gaseous AlI3, name: aluminium triiodide by binary-encounter-Bethe (BEB) theory on G0W0 levels//ωB97X-D3(BJ) (remark: not checked against measurements) -> electron collisional ionisation rate coefficient in a Maxwellian plasma with kT_e = 2 eV 9.4e-16 m³/s, electron collisional ionisation rate coefficient in a Maxwellian plasma with kT_e = 3 eV 7.1e-15 m³/s, electron collisional ionisation rate coefficient in a Maxwellian plasma with kT_e = 5 eV 4e-14 m³/s, electron collisional ionisation rate coefficient in a Maxwellian plasma with kT_e = 10 eV 1.8e-13 m³/s
gaseous 4-FC6H4NH2, name: 4-fluoroaniline by binary-encounter-Bethe (BEB) theory on G0W0 levels//ωB97X-D3(BJ) (remark: not checked against measurements) -> electron collisional ionisation rate coefficient in a Maxwellian plasma with kT_e = 2 eV 6.3e-16 m³/s, electron collisional ionisation rate coefficient in a Maxwellian plasma with kT_e = 3 eV 4.1e-15 m³/s, electron collisional ionisation rate coefficient in a Maxwellian plasma with kT_e = 5 eV 2.3e-14 m³/s, electron collisional ionisation rate coefficient in a Maxwellian plasma with kT_e = 10 eV 1.2e-13 m³/s
gaseous Zr(GeH3)(NMe2)3, name: tris(dimethylamido)(germyl)zirconium by binary-encounter-Bethe (BEB) theory on G0W0 levels//ωB97X-D3(BJ) (remark: not checked against measurements) -> electron collisional ionisation rate coefficient in a Maxwellian plasma with kT_e = 2 eV 1.8e-15 m³/s, electron collisional ionisation rate coefficient in a Maxwellian plasma with kT_e = 3 eV 1.1e-14 m³/s, electron collisional ionisation rate coefficient in a Maxwellian plasma with kT_e = 5 eV 6.2e-14 m³/s, electron collisional ionisation rate coefficient in a Maxwellian plasma with kT_e = 10 eV 2.8e-13 m³/s